When Si substituting for Ga (site 1 of 2) in Sr3GaSb3 in P21/c (1 in 8) is calculated with DFT (r2SCAN), the lattice constant a is 11.81 Å, the lattice constant b is 14.57 Å, the lattice constant c is 13.57 Å, the mean distance from the doped site to its 4 nearest neighbours is 2.700 Å and the change in volume per atom is -0.164 %.
We ran DFT (LDA) on the (110) Bi2OSF2 surface in Pmc2_1, No. 26 (3.4 Å thick) and found that its electron affinity is 4.45 eV.
When the (100) surface of In3N2P in Imm2 (3.7 Å film) is calculated with DFT-PBEsol, the ionization potential is 5.40 eV.
We ran optB88-vdW on a neutral N vacancy defect (site 5 of 5) in Zr3Hf3CN5 in Pmm2, No. 25 (periodic cell with 24 atoms) and found that its density of states within about 0.4 eV of the Fermi level is 0.290 states/eV per atom.
When the (111) surface of Pd6BBi2 in Fm-3m (9.6 Å film) is calculated with DFT-PBEsol, the work function is 4.60 eV.
We ran SevenNet-l3i5 (machine-learned potential) on BeCd4Te5 in Imm2 (remark: without LO-TO splitting) and found that its highest zone-center phonon frequency is 388 cm⁻¹.
We ran DFT-PBEsol on a (001) slab of Ir-Ni compound Ir2Ni (approximately 12 Å thick, {110} in cubic notation, with palladium replacing the outermost iridium) and found that its density of states within about 0.2 eV of the Fermi level is 1.350 states/eV per atom.
We ran r2SCAN+D3(BJ) on neutral Li in an interstitial position in TiHf2NbO8 (titanium hafnium niobium oxide) in Cmmm, No. 65 (relative to the pure elements, supercell of 24 atoms) (remark: doubtful: it includes the strain energy of another functional's geometry) and found that its formation energy is -0.58 eV.